First-principles data

r2SCAN+rVV10 run on otherwise clean Ge(001)-2×1, reaction CH3* + H* → CH4(g) (recombinative desorption) at facing atoms of two dimer rows (Ge-CH3 and Ge-H), 2.56 nm² cell finished: R(C-H) in the transition-state geometry, new bond = 1.63 Å, R(Ge-C) in the transition-state geometry, bond broken = 2.50 Å, R(Ge-H) in the transition-state geometry, bond broken = 1.71 Å, lower bound on the magnitude of the imaginary frequency at the transition state = 1007 1/cm
r2SCAN+rVV10 run on H-covered InN(000-1), reaction In(CH3)3(g) + H* → In(CH3)2* + CH4(g) (exchange with a surface group; the molecule's C atom bonds to the surface group's H atom, and the rest of the molecule stays on the surface) at a surface N atom, H on three top atoms in four, 1.30 nm² cell finished: R(C-H) in the transition-state geometry, new bond = 1.33 Å, R(In-C) in the transition-state geometry, bond broken = 2.60 Å, R(N-H) in the transition-state geometry, bond broken = 1.42 Å, lower bound on the magnitude of the imaginary frequency at the transition state = 1262 1/cm